amorphous SiO$_{2}$ with 4.1×10¹⁴ OH/cm², reaction O-H* + Hf(OiPr)4 → O-Hf(OiPr)3* + iPrOH (Hf(OiPr)4 = tetraisopropoxohafnium) at a full inhibitor layer of (dimethylamino)trimethylsilane (bound by SiMe3(NMe2) + H* → SiC3H9* + C2H7N; 2.8 per nm²), surface cell area 1.45 nm² by ωB97M-V//r2SCAN+rVV10 (remark: not checked against measurements; one patch of a glass that a learned potential made; the slab has a lower form) => E$_{TS}$ − E(separated reactants) 0.14 eV, transition-state energy relative to the adsorbed state 1.08 eV, inhibitor-induced shift in transition-state energy (inhibited minus uninhibited surface, each at its best site) 1.40 eV, energy of the adsorbed products relative to the separated reactants -0.13 eV, overall energy change of reaction from isolated reactants to isolated products 0.14 eV
bare copper(111), reaction MoCl5 → MoCl4* + Cl* at a full inhibitor layer of acetic acid (bound by AcOH → C2H3O2* + ½ H2; 6.7 per nm²), less one molecule per cell,, surface cell area 1.48 nm² by r2SCAN+rVV10 (remark: not checked against measurements; the inhibitors move aside, over an unknown barrier; the top may be a constrained point on the way into the layer) => E$_{TS}$ − E(separated reactants) -1.39 eV, inhibitor-induced shift in transition-state energy (inhibited minus uninhibited surface, each at its best site) 2.18 eV
amorphous Al$_{2}$O$_{3}$ with 7.2×10¹⁴ OH/cm², reaction Ru(tmm)(CO)3 → Ru(tmm)(CO)2* + CO (Ru(tmm)(CO)3 = tricarbonyl(trimethylenemethane)ruthenium) at a full inhibitor layer of butylphosphonic acid (bound by BuPO3H2 + OH* → PC4H10O3* + H2O; 5.4 per nm²), less one molecule per cell,, surface cell area 1.11 nm² by r2SCAN+rVV10 (remark: not checked against measurements; a structure isn't fully relaxed; from a constrained structure, not a true saddle; one patch of a glass that a learned potential made; other bonds change too; the reference layer relaxed to a lower form; the slab has a lower form) => E$_{TS}$ − E(separated reactants) 5.75 eV, transition-state energy relative to the adsorbed state 6.35 eV, inhibitor-induced shift in transition-state energy (inhibited minus uninhibited surface, each at its best site) 4.97 eV
β-Si$_{3}$N$_{4}$ (0001) surface with NH$_{2}$ and NH densities of 6.0 and 6.0 nm⁻², respectively, reaction N-H* + HfI4 → N-HfI3* + HI (first ligand exchange), 1.50 nm² supercell by HSE06-D3(BJ)//r2SCAN+rVV10 (remark: r2SCAN+rVV10 missed its lab check on barriers; a lower path may exist) => saddle-point energy relative to the separated reactants -1.21 eV, E$_{b}$,rev from an intermediate state 0.69 eV
bare ruthenium(0001), reaction Ru(PhEt)(Et-chd) → Ru(PhEt)* + Et-chd* (Ru(PhEt)(Et-chd) = (1-ethyl-1,4-cyclohexadiene)(ethylbenzene)ruthenium) at a full inhibitor layer of butylphosphonic acid (bound by BuPO3H2 → PC4H10O3* + ½ H2; 5.7 per nm²), surface cell area 1.57 nm² by rev-vdW-DF2//r2SCAN+rVV10 (remark: not checked against measurements; a surface atom is drawn up, over an unknown barrier; from a constrained structure, not a true saddle; its electronic state is in doubt; the reference layer relaxed to a lower form) => E$_{TS}$ − E(separated reactants) 6.84 eV, inhibitor-induced shift in transition-state energy (inhibited minus uninhibited surface, each at its best site) 8.50 eV
amorphous HfO$_{2}$ with 6.7×10¹⁴ OH/cm², reaction [C2H3O2]* + HfCp2Cl2 → Cl* + [C2H3O2]Hf(C5H5)2Cl* (HfCp2Cl2 = dichlorobis(cyclopentadienyl)hafnium) at a full inhibitor layer of acetic acid (bound by AcOH + OH* → C2H3O2* + H2O; 6.7 per nm²), surface cell area 1.19 nm² by rev-vdW-DF2//r2SCAN+rVV10 (remark: not checked against measurements; a higher saddle may lie on the way; an unconfirmed saddle; one patch of a glass that a learned potential made) => E$_{TS}$ − E(separated reactants) 0.53 eV, transition-state energy relative to the adsorbed state 1.36 eV
bare tungsten(110), reaction [C6H5N]H* + HfCp2Cl2 → [C6H5N]Hf(C5H5)2Cl* + HCl (HfCp2Cl2 = dichlorobis(cyclopentadienyl)hafnium) at a full inhibitor layer of aniline (bound by aniline → C6H6N* + ½ H2; 2.0 per nm²), surface cell area 1.48 nm² by optB88-vdW//r2SCAN+rVV10 (remark: not checked against measurements; from a constrained structure, not a true saddle) => E$_{TS}$ − E(separated reactants) -0.03 eV, transition-state energy relative to the adsorbed state 1.06 eV
bare molybdenum(110), reaction Mo(CO)6 → Mo(CO)5* + CO* at a full inhibitor layer of methanethiol (bound by MeSH → CH3S* + ½ H2; 7.8 per nm²), less one molecule per cell,, surface cell area 1.54 nm² by rev-vdW-DF2//r2SCAN+rVV10 (remark: not checked against measurements; from a constrained structure, not a true saddle; other bonds change too; the inhibitors move aside, over an unknown barrier) => E$_{TS}$ − E(separated reactants) 1.49 eV, transition-state energy relative to the adsorbed state 1.82 eV, inhibitor-induced shift in transition-state energy (inhibited minus uninhibited surface, each at its best site) 6.11 eV
fluorinated silica glass (SiOF) at 7 at.% F (simulated as Si$_{36}$F$_{8}$O$_{68}$), reaction Si-O + HCl → Si-Cl + H-O of one molecule with one Si-O bond, at one 1.59 Å bond picked as typical, with the attacked Si bonded to 1 F and 3 O, and the leaving O to 2 Si at an angle of 153° to the bond by rev-vdW-DF2 on r2SCAN+rVV10 geometries (remark: barely checked against measurements; the glass is a bond-switching model; probably about 0.2 eV too low, to judge by coupled cluster on molecules; the attacked bond doesn't fully break) => transition state energy E$_{TS}$ (referenced to the free gas and pristine glass) 1.56 eV, barrier to reaction from the molecule's energetically most favourable state beside the bond 1.80 eV
bare TiN(100), reaction [C4H9S]* + Ru(EtCp)(dmpd) → dmpd* + [C4H9S]Ru(EtCp) (Ru(EtCp)(dmpd) = (2,4-dimethylpentadienyl)(ethylcyclopentadienyl)ruthenium) at a full inhibitor layer of butanethiol (bound by BuSH → C4H9S* + ½ H2; 5.6 per nm²), less one molecule per cell,, 1.78 nm² cell by rev-vdW-DF2//r2SCAN+rVV10 (remark: not checked against measurements; from a constrained structure, not a true saddle; the reference layer relaxed to a lower form) => E$_{TS}$ − E(separated reactants) 5.57 eV
amorphous SiCN:H with a hydrogen content of 39 at.% (simulation cell Si$_{36}$N$_{22}$C$_{28}$H$_{54}$), reaction Si-C + NH3 → Si-NH2 + H-C of one molecule with one Si-C bond, at a representative 1.85 Å Si–C bond, attacked Si coordinated by 1 H, 1 N and 2 C, leaving C by 1 H and 3 Si at 106°, 110° and 116° to the bond by rev-vdW-DF2 on r2SCAN+rVV10 geometries (remark: barely checked against measurements; the glass is a bond-switching model; other bonds change too; probably about 0.2 eV too low, to judge by coupled cluster on molecules) => transition state energy E$_{TS}$ (referenced to the free gas and pristine glass) 2.85 eV, barrier to reaction from the molecule's energetically most favourable state beside the bond 3.16 eV